Simulation summary

crystal	symmetry	system	functional	result
ordered Ta$_{0.625}$Nb$_{0.375}$(110) slab	P4/mmm, #123	thickness t = 7.0 Å	HSE06	calculated band gap E$_g$ 0.00 eV
Mg5ZnO6	P4/mmm	In substituting for Zn, 1 in 4	optPBE-vdW	calculated maximum bandgap in the neighbourhood of the Fermi energy 2.266 eV; calculated ε(lowest unoccupied) − ε(highest occupied) 0.000 eV
Sr$_2$ZnIn$_2$	C2/m, #12	substitutional Mg impurity at the Zn site ($\mathrm{Mg_{Zn}}$), on 1 of 6 sublattice sites	r2SCAN	substitutional energy 0.22 eV
BaCaZnAs2	Cmc21	-	PET-MAD-S 1.6 (machine-learned potential)	bulk modulus B 47 GPa